Compound; Space group; System; Theory; Remark; Result
gaseous SiMe3(OiPr)⁺; -; doublet, cation of: isopropoxytrimethylsilane; ωB97X-D3(BJ); -; "maximum Hirshfeld spin on an individual methyl ligand 0.61; integrated Hirshfeld spin density on the isopropoxy group 0.17"
copper dialuminide; I4/mcm, No. 140; V_Al–B complex, 4 Al and 4 Cu around the boron atom; r2SCAN+rVV10 on rescaled r2SCAN geometries; not checked against measurements; "E_b of interstitial B to the vacancy (no ZPE, E_b > 0 for attraction) 0.61 eV; zero-point-corrected vacancy binding energy E_bind of interstitial B (ZPE from r2SCAN, positive when binding is favorable) 0.63 eV"
bare Si(100), with buckled dimers (p(2×2)) versus methylated amorphous SiO2 (a model of SiOCH), with 2.8 Si-CH3 and 1.4 OH per nm²; -; initial uptake of SiH3Cl with no inhibitor, at 10 Pa precursor; transition-state theory on r2SCAN+rVV10 (no better than guessing on published processes); "this method missed its lab check on sticking probabilities; first steps on ideal surfaces, not a film's selectivity; one patch of a glass that a learned potential made; the slab may have a lower form; this approach missed its lab check on selectivity"; "rate of uptake on bare silicon normalised to that on SiOCH (log10 of the ratio, 400 °C) 7.1; rate of uptake on bare silicon normalised to that on SiOCH (log10 of the ratio, 500 °C) 6.2; rate of uptake on bare silicon normalised to that on SiOCH (log10 of the ratio, 600 °C) 5.0"
isolated neutral Cl–Hg atom pair; -; interaction energy as a fraction of the bare internuclear repulsion, lowest state identified; scalar-relativistic r2SCAN; not checked against measurements; "interatomic screening function at 1.3 Å separation 0.00272; interatomic screening function at 1.4 Å separation 0.00189; interatomic screening function at 1.5 Å separation 0.00128; interatomic screening function at 1.6 Å separation 0.000830; interatomic screening function at 1.8 Å separation 0.000272; interatomic screening function at 2 Å separation -1.26e-06"
nickel monoaluminide; Pm-3m, No. 221; step (edge ∥ [010]) on the (100) surface (Al termination), one-layer step without reconstruction, taken from a (201) vicinal with 5.7 Å terraces, most stable PBEsol edge at the centre of the chemical potential window, lowest coordination at Al (CN 8), 0.5 fewer Al per period along the step than bulk and terraces account for, reported for the Al atom of CN 8, counting neighbours out to 2.98 Å; GGA-PBEsol; -; "displacement u_⊥ from the bulk lattice site (normal to the vicinal plane, positive outwards) -0.06 angstrom; mean bond strain with respect to the bulk crystal -1.3 %"
L12 Cu3Au; Pm-3m; -; LAK; not checked against measurements; "Sharvin conductance per unit area through the (001) plane 0.806 ×10¹⁵ S/m²; Sharvin conductance per unit area through the (110) plane 0.861 ×10¹⁵ S/m²; Sharvin conductance per unit area through the (111) plane 0.855 ×10¹⁵ S/m²; mean ballistic G/A, averaged over all planes 0.839 ×10¹⁵ S/m²"
polar orthorhombic (Pca21) ZrO2 with Al on 6.25% of the cation sites and compensating vacancies on 1.56% of the O sites; -; (001) film at -2% biaxial strain, one quasi-random Zr30Al2O63 cell, uniform polarization reversal through the tetragonal structure; LDA; "the same calculation in r2SCAN+rVV10 missed its lab check; real films switch at far lower fields"; "intrinsic coercive field for forward switching, from the steepest slope of the energy path 13.4 MV/cm; backward-switching intrinsic E_c, from the steepest gradient of the energy–polarization path 9.9 MV/cm"
organosilicate glass (SiCOH) with 25% of its bridges as Si-CH2-Si (Si32C16O48H32 model); -; one N2 molecule, lowest-energy site in one cell, centered 3.03 Å from the nearest atom of the pristine glass, shortest contact N–H 2.81 Å; PBE0-D3(BJ) on r2SCAN+rVV10 geometries; "not checked against measurements; the glass is a bond-switching model"; E_sol (vs. free gas, < 0 if bound) -0.28 eV
amorphous InGaZnO4 of low density (5.53 g/cm³); -; "O atom (neighbours Ga at 1.86 Å (which has 4 O), Ga at 1.89 Å (3 O), Zn at 2.11 Å (3 O), Zn at 2.11 Å (4 O); 3.13 Å from the defect) at an O vacancy holding one H (charge -1; as H on metal; the missing O was bonded to 3 In and 1 Ga; nearest metals Ga at 1.9 Å, In at 2.6 Å, In at 2.7 Å, In at 3.1 Å and Ga at 3.2 Å)"; HSE06 on r2SCAN geometries; "such values missed their lab check; a learned potential made the glass; metals trap two of the electrons, and in HSE06 such forms are almost never as stable as charge +1; includes a lasting rearrangement of the glass"; "¹⁷O quadrupole coupling C_Q (eQV_zz/h) 4.08 MHz; electric-field-gradient (EFG) asymmetry η 0.57"
a free-standing (111) film of 3 cation layers cut from polar orthorhombic (Pca21) Hf0.5Zr0.5O2; -; polar axis c, Hf and Zr in alternate planes, with 1 × (OH⁻ added on the positive face and H⁺ added on the negative face) per 45 Å² cell; r2SCAN+rVV10; not checked against measurements; "average M–(μ_2-OH) bond length at the P+ surface 2.26 angstrom; mean q_Bader of OH bound to 2 cations (P+ surface) -0.69 e"
gas-phase reaction Mg(OAc)2 → Mg(OAc) + OAc; -; -; a collision-limit estimate on r2SCAN-D4//PBE0-D3(BJ); not checked against measurements; "upper-bound log10 k(p→∞) at 200 °C, with k in s⁻¹ -34.8; upper-bound log10 k(p→∞) at 300 °C, with k in s⁻¹ -25.1; upper-bound log10 k(p→∞) at 400 °C, with k in s⁻¹ -18.3"
Rh6Sn4B; P63/mmc; r2SCAN structure; r2SCAN+SOC + Boltzmann transport with a constant relaxation time; "the same calculation in r2SCAN missed its lab check on Hall coefficients for a constant mean free path; a component's sign depends on the scattering that is assumed; so anisotropic that a polycrystal's value can lie far from the mean"; "initial slope dρ_H/dB of the ordinary Hall resistivity for B ∥ a at 295 K (negative if electron-like) 10.3 ×10⁻¹⁰ m³/C; R_H (ordinary, B → 0, B ∥ c, T = 295 K, negative if electron-like) -6.76 ×10⁻¹⁰ m³/C; directional mean of the ordinary Hall coefficient for ω_cτ ≪ 1 at 295 K (R_H < 0 for electrons) 4.58 ×10⁻¹⁰ m³/C"
the gas-phase reaction SnCl2(C2H4) → SnCl2 + C2H4; -; -; PBE0-D3(BJ); a ligand is only loosely held; "shortest Sn-C bond to the ligand that leaves, measured in the reactant before dissociation 2.902 angstrom; d_max(Sn-C) to the leaving ligand in the reactant 3.003 angstrom; total Wiberg-Mayer bond index to the leaving ligand 0.27; Bader fragment charge of the leaving ligand before dissociation 0.08 e; electronic dissociation energy with fragments kept at their geometries in the reactant 43 kJ mol⁻¹"
reaction TiBr4(g) + 2 SiHCl3(g) + 2 H2(g) → TiSi(s) + SiCl4(g) + 4 HBr(g) + 2 HCl(g); -; -; rev-vdW-DF2; this method missed its lab check, putting depositions too far uphill; "electronic energy change of the reaction, ΔE 4.81 eV; ΔG_rxn (200 °C, each gas at 1 bar) 3.54 eV; ΔG_rxn (300 °C, each gas at 1 bar) 3.29 eV; ΔG_rxn (400 °C, each gas at 1 bar) 3.05 eV"
reaction Al(N(CH3)2)2(CH3)* → Al(N(CH3)2)2* + CH3* on Al-terminated Al3Ti(110); -; -; harmonic transition-state theory on r2SCAN+rVV10//rev-vdW-DF2; the same calculation in rev-vdW-DF2 missed its lab check on barriers; "decadic logarithm of the forward rate coefficient in s⁻¹ at 200 °C 6.3; decadic logarithm of the forward rate coefficient in s⁻¹ at 300 °C 7.6; decadic logarithm of the forward rate coefficient in s⁻¹ at 400 °C 8.5; log₁₀(k_−1/s⁻¹), reverse step, per site with θ = 1 for each reacting adsorbate, T = 300 °C 9.4; reactive sticking coefficient at 300 °C (log10) 0.0"
amorphous mixed oxide of indium, gallium and zinc in the atomic proportions 4:2:3; -; "O atom (bonded to 4 In; 3.17 Å from the defect) at an O vacancy holding two H (charge +2; as one H on metal and a hydroxyl; the missing O was bonded to 3 In; nearest metals In at 2.0 Å, In at 2.2 Å, In at 2.2 Å, Ga at 3.0 Å and Zn at 3.1 Å)"; LAK on r2SCAN geometries; "such values missed their lab check; a learned potential made the glass"; ¹⁷O quadrupole coupling C_Q (eQV_zz/h) 2.56 MHz
gas-phase electron-impact dissociative ionization TaCl2I + e⁻ → I⁺ + TaCl2 + 2e⁻; -; -; ωB97M-V//ωB97X-D3(BJ); "not checked against measurements; includes a large, rough spin-orbit shift; a ground state's spin is unsure"; thermochemical onset at 0 K 13.60 eV
HfO2 + 9.38 at.% Sr (cation basis), orthorhombic Pbca, antipolar, with 4.69% of O sites empty to balance the dopant charge; -; stress-free, Hf29Sr3O61 SQS supercell, one configuration; r2SCAN+rVV10; not checked against measurements; "shortest pseudocubic lattice parameter 5.026 angstrom; pseudocubic lattice parameter b_pc, with a_pc ≤ b_pc ≤ c_pc 5.136 angstrom; longest pseudocubic lattice parameter 5.259 angstrom"
HBr/SiO2(0001) (α-quartz, 4.9 molecules nm⁻² adsorbed on the clean siloxane-bridged surface); -; 1.44 nm^2 surface supercell; r2SCAN+rVV10; a rebuilt layer, which a real surface needn't reach; "Q_Bader (mean) of added H bound to 1 O 0.62 e; average H–O distance for added H with 1 bonded O neighbours 0.966 angstrom"
amorphous HfO2/amorphous SiO2 stack sandwiched between TiN(001) electrodes with 1.7 additional oxygen atoms/nm²; -; "added Al atom (bonded to 5 O at 1.85 to 1.95 Å; 2.3 Å into the amorphous HfO2 from the electrode's outer plane) at Al on N's site (2.3 Å into the amorphous HfO2 from the electrode's outer plane) in a stack"; r²SCAN; "one small model of the interface; includes a wider rearrangement of the stack; atoms move off their sites"; "net atomic charge of Al from Bader analysis of the ground state 2.50 e; change in the atom's electron count on creating its core hole, for bands within about 1 eV of the Fermi level 0.11"
WCl5 adsorbed on amorphous HfO2 with 6.7 OH per nm²; -; coverage 0.84 per nm², intact; ωB97M-V//r2SCAN+rVV10; "not checked against measurements; one small patch, and a learned potential made the glass; a bond of the surface opens"; adsorption energy E_ads (negative = exothermic) -3.11 eV
amorphous GaZnO_x (Ga/Zn = 5/1); -; "O atom (neighbours Ga at 1.82 Å (which has 4 O), Ga at 1.88 Å (3 O), Zn at 2.18 Å (5 O); 2.97 Å from the defect) at an O vacancy holding one H (charge 0; as H on metal; the missing O was bonded to 3 Ga; nearest metals Ga at 1.5 Å, Ga at 1.8 Å, Ga at 2.1 Å, Ga at 3.2 Å and Ga at 3.7 Å)"; HSE06 on r2SCAN geometries; "not checked against measurements; a learned potential made the glass; this form is never the stable one in HSE06"; "contact hyperfine parameter for O-17 -59.8 MHz; ¹⁷O HFC tensor principal value of least magnitude -49.4 MHz; intermediate-magnitude ¹⁷O A-tensor principal component -49.6 MHz; principal value of A(¹⁷O) with the largest magnitude -80.5 MHz"
the gas-phase ligand exchange AlCl3 + Zn(C2H5)2 → Al(C2H5)Cl2 + Zn(C2H5)Cl; -; -; PBE0-D3(BJ)//ωB97X-D3(BJ); not checked against measurements; enthalpy change of the reaction at 298 K -28.1 kJ mol⁻¹
an adlayer of SiCl on Ni/Si-terminated NiSi(010) (axes b < a < c); -; 1.16 nm² cell; rev-vdW-DF2; lies above a mixture of thinner and denser layers in rev-vdW-DF2; "Φ at 3.5 adsorbates per nm² 5.44 eV; average net Bader charge on each adsorbate at 3.5 nm^-2 0.13 e; Φ at 5.2 adsorbates per nm² 5.55 eV; average net Bader charge on each adsorbate at 5.2 nm^-2 0.14 e"